Al₄Ca in #139 (Ca excess of 0.2 at.%) was studied in RPBE + transition-state theory with r2SCAN vibrations (remark: the same calculation in r2SCAN missed its lab check on diffusion in compounds; a lower path may exist), where its Arrhenius activation energy of the basal-plane mass-transport diffusion coefficient of Ca (not the tracer coefficient) at 300 °C equals 1.25 eV, its log10 of the mass-transport (not tracer) diffusion coefficient of Ca in cm²/s at 100 °C in the basal plane equals -21.0, its log10 of the mass-transport (not tracer) diffusion coefficient of Ca in cm²/s at 300 °C in the basal plane equals -15.0 and its log10 of the mass-transport (not tracer) diffusion coefficient of Ca in cm²/s at 400 °C in the basal plane equals -13.4.
Within RPBE + transition-state theory with r2SCAN vibrations, CaSi in #63 (Ca excess of 0.2 at.%) (remark: the same calculation in r2SCAN missed its lab check on diffusion in compounds; a lower path may exist) is found to have an Arrhenius activation energy of the b-axis net-transport diffusion coefficient (not the tracer one) of Ca at 300 °C of 2.44 eV, a base-10 logarithm of the net-transport diffusion coefficient of calcium along [010], as distinct from its tracer value, in cm²/s at 100 °C of -39.2, a base-10 logarithm of the net-transport diffusion coefficient of calcium along [010], as distinct from its tracer value, in cm²/s at 300 °C of -27.7 and a base-10 logarithm of the net-transport diffusion coefficient of calcium along [010], as distinct from its tracer value, in cm²/s at 400 °C of -24.3.